amorphous Ta2O5 with 4.7 OH per nm², reaction SiMe3(NMe2) → SiMe3* + NMe2* (SiMe3(NMe2) = (dimethylamino)trimethylsilane), 1.27 nm² cell by ωB97M-V//r2SCAN+rVV10 (remark: not checked against measurements; one patch of a glass that a learned potential made; the slab has a lower form) -> E(adsorbed products) − E(separated reactants) -1.39 eV
amorphous SiO2 with 4.1 OH/nm², reaction O-H* + O-Hf(C5H5)(NMe2)2* → (O)2Hf(C5H5)(NMe2)* + HNMe2 (later ligand exchange; following O-H* + HfCp(NMe2)3 → O-Hf(C5H5)(NMe2)2* + HNMe2; the grafted Hf is bonded to one O of the surface), surface cell area 1.45 nm² by r2SCAN+rVV10 (remark: not checked against measurements; one patch of a glass that a learned potential made) -> energy of reaction to the separated products 0.09 eV, ΔEr to the adsorbed product state, prior to desorption -0.51 eV, desorption energy E_des (gaseous product) 0.60 eV
surface reaction MoOCl4(ads) + H(ads) → MoOCl3(ads) + HCl(ads) on Mo/N-terminated β-Mo2N(001) by rev-vdW-DF2 (remark: this method puts whole depositions too far uphill) -> energy change of the surface reaction, each species adsorbed on its own 1.03 eV
CCCHO + O → CCCO + OH reaction with all species adsorbed on Cu(111) by RPBE//rev-vdW-DF2 (remark: not checked against measurements) -> energy change of the surface reaction, each species adsorbed on its own -0.67 eV
borophosphosilicate glass with three B and two P to 14 Si (modelled as Si28B6P4O75), reaction P=O + NH3 → P(NH2)-OH of one molecule with one P=O bond, mean over 3 typical bonds by rev-vdW-DF2 on r2SCAN+rVV10 geometries (remark: the same calculation in r2SCAN+rVV10 missed its lab check on reaction energies; the glass is a bond-switching model) -> ΔrE relative to the infinitely separated molecule and glass, negative if exoergic 0.73 eV
amorphous HfO2 with 6.7 OH/nm², reaction Hf(NEtMe)4 → HfC12H32N4(H)* (in which the surface's O-H bond parts, with what it took from the surface in brackets; Hf(NEtMe)4 = tetrakis(ethylmethylamido)hafnium) at a full inhibitor layer of butanethiol (bound by BuSH + OH* → C4H9S* + H2O; 3.3 per nm²), 1.19 nm² surface unit cell by r2SCAN+rVV10 (remark: not checked against measurements; one patch of a glass that a learned potential made) -> E(adsorbed products) − E(separated reactants) -1.50 eV
ring opening of cyclic C6* to a C6* chain on the Mo(321) surface, chain-C6: a chain of bare carbon atoms, ring-C6: a ring of bare carbon atoms by rev-vdW-DF2 (remark: not checked against measurements) -> energy change of the surface reaction, each species adsorbed on its own -1.59 eV
RuCl2(CO)3* fragmentation step giving RuCl2(CO)2* + CO* on an Ru(0001) slab by optB88-vdW//rev-vdW-DF2 (remark: this method puts whole depositions too far uphill) -> energy change of the surface reaction, each species adsorbed on its own -0.64 eV
W (110), bare, reaction Si(nBu)(OH)3 → C4H11O3Si* + H* (by C-H scission; Si(nBu)(OH)3 = butyltrihydroxysilane), 1.13 nm² surface unit cell by RPBE//r2SCAN+rVV10 (remark: not checked against measurements) -> ΔE, separated reactants → adsorbed products, annealed surface -0.08 eV
the reaction CCN* → C2* + N* on Al-terminated Al3Ta(110) by r2SCAN+rVV10//rev-vdW-DF2 (remark: not checked against measurements) -> energy change of the surface reaction, each species adsorbed on its own 0.44 eV
CH2CCCHCH2CHC* fragmentation step giving CCHCH2CHC* + CH2C* on an Ir(111) slab by RPBE//rev-vdW-DF2 (remark: not checked against measurements) -> energy change of the surface reaction, each species adsorbed on its own -1.00 eV
amorphous Si3N4 with surface concentrations [F] = 4.3 nm⁻² and [NH] = 4.3 nm⁻², etch step (*N)3SiF + HF(g) → (*N)2SiF2 + *NH (HF breaking the Si-N back bond), 1.16 nm² slab cell, reaction at the Si with starting bonds of 1.58 Å to F and 1.73, 1.77 and 1.80 Å to N, of which the 1.80 Å one is cleaved by rev-vdW-DF2//r2SCAN+rVV10 (remark: not checked against measurements; its edge-sharing tetrahedra may be unusually reactive; one patch of a glass that a learned potential made; one site of one small amorphous model; the surface is metastable, as it has a lower form) -> reaction energy from separated reactants to product -1.81 eV
clean TiN(100), reaction [C4H7O]* + Ru(tmm)(CO)3 → [C4H7O]Ru(tmm)(CO)2* + CO (Ru(tmm)(CO)3 = tricarbonyl(trimethylenemethane)ruthenium) at a full inhibitor layer of butanal (bound by butanal → C4H7O* + ½ H2; 5.6 per nm²), 1.78 nm² surface unit cell by optB88-vdW//r2SCAN+rVV10 (remark: not checked against measurements) -> E(adsorbed products) − E(separated reactants) 1.95 eV
dissociation of adsorbed CH3NCH2 into adsorbed CH2NCH2 and H on the Hf/N-terminated HfN(100) surface by RPBE//rev-vdW-DF2 (remark: not checked against measurements; the program warned about an electronic state) -> energy change of the surface reaction, each species adsorbed on its own 0.44 eV
OSG (SiCOH) with one methyl group per Si atom (modeled as Si22C22O33H66), reaction Si-CH3 + NH3 → Si-NH2 + CH4 of one molecule with one Si-CH3 bond, for one 1.84 Å Si–C bond selected for low transition-state energy, attacked Si coordinated by 3 O and 1 C, leaving C by 3 H and 1 Si, at 111°, 111° and 112° to the breaking bond by r2SCAN on r2SCAN+rVV10 geometries (remark: the same calculation in r2SCAN+rVV10 missed its lab check on reaction energies; the glass is a bond-switching model) -> ΔEr (free gas + empty glass → reacted glass + free gaseous byproduct, < 0 if favorable) -0.81 eV
the reaction SiH3SiH2SiH2* → SiH2SiH2* + SiH3* on Si-terminated TiSi(210) (axes b < c < a) by RPBE//rev-vdW-DF2 (remark: not checked against measurements; an adsorbate has partly split) -> energy change of the surface reaction, each species adsorbed on its own -0.24 eV